Calculated properties

At the HSE06 on r2SCAN geometries level, an In atom (bonded to 5 O and 1 H; to 6 O without the defect; 1.96 Å from the defect) at an O vacancy holding one H (charge -1; as H on metal; the missing O was bonded to 2 In and 2 Zn; nearest metals Zn at 1.9 Å, In at 2.1 Å, In at 2.3 Å, Zn at 2.7 Å and Zn at 3.2 Å) in amorphous InZnO_x (In/Zn = 1/2) (remark: such values missed their lab check, which had only other elements; a learned potential made the glass; it may ionize in a larger cell; metals trap two of the electrons, and in HSE06 such forms are almost never as stable as charge +1) shows a C_Q(¹¹⁵In) of -113 MHz.

At the DFT-r2SCAN level, an O atom (bonded to 1 In and 2 Ga at 1.85 to 2.25 Å) in amorphous In-Ga-Zn-O (In:Ga:Zn = 2:3:1) (defect-free, quenched sample 6) (remark: such values missed their lab check; a learned potential made the glass) shows a NQCC C_Q for ¹⁷O of 4.06 MHz and an electric-field-gradient (EFG) asymmetry η of 0.39.

At the DFT-r2SCAN level, one Ni atom inserted into an a-C:H network containing 36% hydrogen (charge 0, mean over cells' lowest sites) (remark: the glass is a bond-switching model) shows a net Bader charge of Ni of 0.48 e and a total magnetization of 0.0 μB.

At the r2SCAN+rVV10//rev-vdW-DF2 level, atomic H adsorbed on Al-terminated Al3Ta(110) precovered with 4.3 C2H5 per nm² (1.4 nm² cell) (remark: the same calculation in rev-vdW-DF2 missed its lab check on clean surfaces) shows a formation energy relative to H<sub>2</sub>(g) of -0.49 eV and an adsorption energy penalty vs. the clean surface (positive = weaker binding) of -0.54 eV.

At the ωB97X-D3(BJ) level, the gas-phase reaction CoCp(CO)2 + SiF(OSiH3)3 → CoF(CO)2 + Si(OSiH3)3(cyclo[CHCHCHCHCH]) (second reactant: a molecular model of a fluoride; surface modeled: silica) (remark: another of the model's groups binds in the highest saddle, which may lie too low) shows a singlet TS entropy with respect to the isolated reactants (step 2 of 2, 298 K, 1 bar) of -228.2 J/(mol K) and a ΔZPVE (TS minus isolated reactants, singlet PES, step 2 of 2) of 1.0 kJ mol⁻¹.

At the rev-vdW-DF2 level, the reaction 1/2 [RuCl2(CO)3]2(g) + 3 [Al(CH3)2Cl]2(g) → RuAl2(s) + 4 Al(CH3)Cl2(g) + 3 CO(g) + 8 CH3(g) (remark: this method missed its lab check, putting depositions too far uphill) shows an electronic contribution to the reaction energy of 17.64 eV, a reaction Gibbs energy at 200 °C with all gaseous species at partial pressures of 1 bar of 8.36 eV, a reaction Gibbs energy at 300 °C with all gaseous species at partial pressures of 1 bar of 6.67 eV and a reaction Gibbs energy at 400 °C with all gaseous species at partial pressures of 1 bar of 4.99 eV.

At the DFT-HSE06 level, a Si dangling bond with three N back-bonds plus an added O atom near the interface between Si<sub>3</sub>N<sub>4</sub> and the polar faces of Al<sub>0.25</sub>Ga<sub>0.75</sub>N (1.0 Å into the amorphous Si3N4 from interface 2, the N face, (000-1), of Al0.25Ga0.75N against Si3N4) (remark: one site in one model; a metastable level; a lower structure may be missing; the passivant also bonds to other atoms; this method missed its lab check) shows a thermodynamic charge transition level ε(0/-1) referenced to the Al<sub>0.25</sub>Ga<sub>0.75</sub>N valence band maximum of 1.09 eV.

According to r2SCAN+rVV10, polar orthorhombic (Pca21) ZrO2 with Ge on 6.25% of the cation sites and Ti on 6.25% of the cation sites (stress-free, one quasi-random Zr28Ge2Ti2O64 cell) (remark: the polar phase is strongly distorted) has an ECN(Ge) of 5.0, a d<sub>mean</sub>(Ge), bond length of 1.877 Å, an ECN(Zr) of 6.3, a d<sub>mean</sub>(Zr), bond length of 2.127 Å, an ECN(Ti) of 5.2 and a d<sub>mean</sub>(Ti), bond length of 1.951 Å.

At the RPBE level, a single adatom of W on Cu(100) with one quarter of its top-layer sites taken by Ru (remark: the same calculation in r2SCAN+rVV10 missed its lab check on metal adatoms; the adatom is metastable, as it's lower once it enters or rearranges the surface; the slab's magnetism may be an artefact; the added element's arrangement is assumed) shows an adsorption energy relative to the free atom (negative = bound) of -5.132 eV.

According to rev-vdW-DF2, SiBr<sub>2</sub>CH<sub>3</sub> on a ScSi(010) surface terminated by both Sc and Si atoms (indexed with c < a < b) (remark: some starts fell apart, so it may be short-lived) has a longest Si-Br bond length in the adsorbate of 2.69 Å.

According to HSE06 ΔSCF on r2SCAN+rVV10 geometries, a Cl atom (bonded to Hf, and to Hf of the surface; one of 2 alike) of intact adsorbed HfCl4 on bare monoclinic HfO2(001) (coverage 0.95 per nm²) (remark: not checked against measurements; the surface is metastable, as it has a lower form; partly dissociated, with a bond stretched by over 18%; a bond of the surface opens) has a Cl 2p3/2 XPS chemical shift referenced to the Cl atom bonded to Hf in the free HfCl<sub>4</sub> molecule of -1.94 eV.

At the DFT-r2SCAN level, a Ti-on-Al substitution (Ti<sub>Al</sub>) in aluminum arsenide (charge +1) (remark: such values missed their lab check, which had only other elements; one k-point can split like atoms by about 0.3 eV) shows an Al 2p ΔBE (initial state, defective minus perfect crystal, 10-atom average at 4.0 Å from the defect center) of 0.37 eV and an Al 2p binding energy shift relative to defect-free bulk in the initial-state approximation (single atom 4.1 Å from the defect centre) of 0.37 eV.